DFT results

Q: What does HSE06 hybrid DFT give for a Si DB backed by three Si atoms near the Si(001)/HfSiO4 interface (0.5 Å into the Si from interface 2, the lower (001) face of Si against HfSiO4, total charge 0, reaction: Si-H + H2O → Si-OH + H2) (remark: one path at one site in one model; an end point may not be fully relaxed; not checked against measurements)?
A: The initial-state energy EIS referenced to the isolated neutral passivated dangling bond and H2O(g) is 0.10 eV, the energy at the top of the reaction barrier, taking the isolated uncharged passivated site plus H2O in vacuum as zero is 1.39 eV and the final-state energy EFS measured from the neutral passivated site and gas-phase H2O at infinite separation is -0.32 eV.

Q: What does HISS give for a Ga dangling bond (backed by three N) near the interface of SiO2 on the polar faces of GaN (0.7 Å into the GaN from interface 1, the Ga face, (0001), of GaN against SiO2, total charge 0, reaction: among the atoms of Ga-F + H2O, a step that breaks Ga-O, Ga-F and O-H and forms Ga-O, Ga-O and F-H) (remark: one path at one site in one model; an end point may not be fully relaxed; may include a change elsewhere in the stack; not checked against measurements)?
A: The initial-state energy EIS referenced to the isolated neutral passivated dangling bond and H2O(g) is -1.48 eV and the final-state energy EFS measured from the neutral passivated site and gas-phase H2O at infinite separation is 0.08 eV.

Task: estimate the HISS result for a Si DB (back bonds: 2 Ge, 1 Si) near the HfO2/SiO2/Si0.75Ge0.25(001) interface (Si0.75Ge0.25 pseudomorphic to Si) (0.6 Å into the Si0.75Ge0.25 from interface 4, the lower (001) face of Si0.75Ge0.25 against SiO2, total charge 0, reaction: Si-H + H2O → Si-OH + H2) (remark: one path at one site in one model; not checked against measurements).
Answer: initial-state energy EIS referenced to the isolated neutral passivated dangling bond and H2O(g) 0.39 eV, energy at the top of the reaction barrier, taking the isolated uncharged passivated site plus H2O in vacuum as zero 2.21 eV and final-state energy EFS measured from the neutral passivated site and gas-phase H2O at infinite separation 0.27 eV

Task: estimate the RPBE result for threefold-coordinated Si atom bonded to two Si and one O, close to the HfO2/Si(001) interface (0.6 Å into the Si from interface 2, the lower (001) face of Si against HfO2, total charge 0, reaction: among the atoms of Si-F + H2O, a step that breaks Si-F, Hf-O, O-Hf, Hf-O and O-H and forms Si-O, O-Hf, O-H, Hf-F and Hf-O) (remark: one path at one site in one model; an end point may not be fully relaxed; not checked against measurements).
Answer: initial-state energy EIS referenced to the isolated neutral passivated dangling bond and H2O(g) -0.18 eV

Task: estimate the r2SCAN+rVV10 result for a Ge-centred dangling bond with Si₂Ge back-bonds near the SiO2/Si0.5Ge0.5(001) interface with Si0.5Ge0.5 at its own relaxed lattice constant (1.4 Å into the Si0.5Ge0.5 from interface 1, total charge 0, reaction: Ge-F + H2O → Ge-OH + HF) (remark: one path at one site in one model; not checked against measurements).
Answer: initial-state energy EIS referenced to the isolated neutral passivated dangling bond and H2O(g) -0.45 eV, energy at the top of the reaction barrier, taking the isolated uncharged passivated site plus H2O in vacuum as zero 0.54 eV and final-state energy EFS measured from the neutral passivated site and gas-phase H2O at infinite separation -0.25 eV